Computed values

r²SCAN gives InSc₄GaN₆ (space group Cmmm, no. 65) (remark: doubtful) an orientationally averaged effective hole mass (harmonic average) of 0.506 m0.
rev-vdW-DF2 gives neutral interstitial Sn in zincblende SnGe (32-atom host supercell) an electronic density of states near the Fermi level (within about 0.4 eV) of 0.234 states/eV per atom.
rSCAN gives the BaCdAsF (100) surface (space group P4/nmm, no. 129) (film 6.6 angstroms in thickness) (remark: doubtful: it includes the strain energy of another functional's geometry) an E_surf of 0.70 J/m2.
GGA-PBE predicts that the (010) surface of Mo3WSi8 (space group Immm) (11.8 Å film) has an electronic density of states near the Fermi level (within about 0.2 eV) of 0.399 states/eV per atom.
HSE03 gives La₃YO₄I₄ (space group I4mm, no. 107) (remark: doubtful: it includes the strain energy of another functional's geometry) an enthalpy of mixing ΔH_mix from the P4/nmm end members LaOI and YOI of 9.106 meV atom⁻¹.
DFT-LDA gives the TiSe (001) surface (space group Pnma, no. 62) (film 9.3 angstroms in thickness) an electronic density of states near the Fermi level (within about 0.2 eV) of 1.396 states/eV per atom.
MACE-MPA-0 (machine-learned potential) predicts that Sn at the Al position (next to 4 Ag, 1 Cu and 1 Ni) in NiAg₂Cu₂Al₅ (space group Cm, no. 8) (substituted fraction x = 1/15) has a substitutional energy of 0.61 eV.
DFT-LDA gives a sheet of Ta3CrTe3Se5 an electronic density of states near the Fermi level (within about 0.4 eV) of 0.388 states/eV per atom, a DOS spin polarization near EF of 14.21 %, a highest spin magnetic moment among all atomic sites of 1.420 μB and a ΔE_mix vs. isostructural 2D Ta₃CrSe₈ and 2D Ta₃CrTe₈ of 2.164 meV atom⁻¹.